DFT results

Within HSE06 hybrid DFT, tetragonal GaInAg₂Se₄ (space group I4̄) is found to have a net magnetization of 0.00 Bohr magnetons per atom.